Simulation summary

1. Cs5KAsI3 (space group C2/m, monoclinic): r²SCAN computed band gap 0.56 eV
2. NiGaO3 (space group Imma, orthorhombic): r2SCAN+U volume 10.1 Å³ per atom
3. Ti3AuSb5 (space group P4/mmm): r2SCAN+rVV10 density 7.84 g/cm³, energy above competing phases 292 meV/atom, cohesive energy 3.78 eV/atom, states at Fermi level 0.54 per eV per atom
4. MnScF6 (space group C2/c, monoclinic): r2SCAN+U (remark: not an altermagnet) spin polarisation of a current along its best direction 0.00 %, largest altermagnetic splitting 0.00 eV, mean altermagnetic splitting 0.000 eV
5. AuTaWTe5 (space group P2/m, monoclinic): r2SCAN+rVV10 volume 27.3 Å³ per atom
6. MgV2O5 (space group Cmcm, orthorhombic), transition: Néel: HSE06 fit to orders Curie-Weiss temperature by the fit to orders in HSE06 -27 K
7. Cu4MgO3 (space group P2, monoclinic): r²SCAN density 5.33 g/cm³, energy above competing phases 192 meV/atom, cohesive energy 4.16 eV/atom
8. TiV3N4 (space group P6_3/mmc, hexagonal): r²SCAN bulk modulus 330 GPa
9. BiNbO3 (space group P2_1/c, monoclinic): r2SCAN+rVV10 density 7.42 g/cm³, energy above competing phases 54 meV/atom, cohesive energy 5.83 eV/atom, states at Fermi level 0.04 per eV per atom
10. Co3TiS5 (space group P-3m1, trigonal), without spin polarization: r2SCAN+rVV10 density 4.76 g/cm³, cohesive energy 4.73 eV/atom, states at Fermi level 0.476 per eV per atom
11. Ag2Nb2S5 (space group Pmc21): r2SCAN+rVV10 volume 18.6 Å³ per atom
12. Hf2Ti3Co2Pd13 (space group P4/mmm, tetragonal): r²SCAN volume 14.8 Å³ per atom
13. Tb9Er9CrFe2Te6 (space group P-62m): r²SCAN (remark: 4f moments left out) magnetic moment 0.13 μB per atom
14. CsHgTeO3 (space group R-3m), (0001) surface: r²SCAN surface energy 0.18 J/m²
15. L12 Mn3Ir: r²SCAN shear modulus 94 GPa, Young's modulus 231 GPa
16. Pd3SnO5 (space group Pmmm): r2SCAN+rVV10 formation energy -0.75 eV per atom